Calculated properties

CdBaH4 [I4_1/a, No. 88] by AFQMC on cohesion (with the RPA's size correction) -> AFQMC atomization energy per atom 2.34 eV atom⁻¹, relative correlation contribution to the cohesive energy 28 %
TeO3 [R-3c, No. 167] by AFQMC on cohesion (with the RPA's size correction) -> AFQMC atomization energy per atom 3.55 eV atom⁻¹, relative correlation contribution to the cohesive energy 70 %
Al2MgO4 [Cmcm, No. 63] by AFQMC on cohesion (with the RPA's size correction) -> AFQMC atomization energy per atom 6.03 eV atom⁻¹, relative correlation contribution to the cohesive energy 30 %; vs observed: Al2MgO4 (Fd-3m): cohesive energy = 6.101 eV per atom
B1 PbTe by AFQMC on cohesion (with the RPA's size correction) -> AFQMC atomization energy per atom 3.26 eV atom⁻¹, relative correlation contribution to the cohesive energy 60 %; vs observed: cohesive energy = 465 kJ/mol (heats of formation)
Li2CN2 [I4/mmm, No. 139] by AFQMC on cohesion (with the RPA's size correction) -> AFQMC atomization energy per atom 4.82 eV atom⁻¹, relative correlation contribution to the cohesive energy 37 %
CaGeSe2 [Pm, No. 6] by AFQMC on cohesion (with the RPA's size correction) -> AFQMC atomization energy per atom 3.94 eV atom⁻¹, relative correlation contribution to the cohesive energy 40 %
Cs2As3 [Fmmm, No. 69] by AFQMC on cohesion (with the RPA's size correction) -> AFQMC atomization energy per atom 2.60 eV atom⁻¹, relative correlation contribution to the cohesive energy 64 %
delafossite AgAlO2 [R-3m] by AFQMC on cohesion (with the RPA's size correction) -> AFQMC atomization energy per atom 5.18 eV atom⁻¹, relative correlation contribution to the cohesive energy 39 %
o-LiBH4 by AFQMC on cohesion (with the RPA's size correction) -> AFQMC atomization energy per atom 3.22 eV atom⁻¹, relative correlation contribution to the cohesive energy 22 %
cubic CsCdCl3 [Pm-3m] by AFQMC on cohesion (with the RPA's size correction) -> AFQMC atomization energy per atom 2.99 eV atom⁻¹, relative correlation contribution to the cohesive energy 29 %
PN2H [P2_12_12_1, No. 19] by AFQMC on cohesion (with the RPA's size correction) -> AFQMC atomization energy per atom 4.32 eV atom⁻¹, relative correlation contribution to the cohesive energy 46 %
CaZn2N2 [P-3m1] by AFQMC on cohesion (with the RPA's size correction) -> AFQMC atomization energy per atom 3.38 eV atom⁻¹, relative correlation contribution to the cohesive energy 56 %
B1 KH by AFQMC on cohesion (with the RPA's size correction) -> AFQMC atomization energy per atom 1.89 eV atom⁻¹, relative correlation contribution to the cohesive energy 31 %; vs observed: cohesive energy = 1.89 eV per atom
SbAs7 [P1, No. 1] by AFQMC on cohesion (with the RPA's size correction) -> AFQMC atomization energy per atom 2.88 eV atom⁻¹, relative correlation contribution to the cohesive energy 82 %
AgCsF4 [C2/m, No. 12] by AFQMC on cohesion (with the RPA's size correction) -> AFQMC atomization energy per atom 2.89 eV atom⁻¹, relative correlation contribution to the cohesive energy 50 %
BeCaLi2N2 [Pnnm, No. 58] by AFQMC on cohesion (with the RPA's size correction) -> AFQMC atomization energy per atom 3.88 eV atom⁻¹, relative correlation contribution to the cohesive energy 41 %
Li3AlH6 [R-3] by AFQMC on cohesion (with the RPA's size correction) -> AFQMC atomization energy per atom 2.62 eV atom⁻¹, relative correlation contribution to the cohesive energy 27 %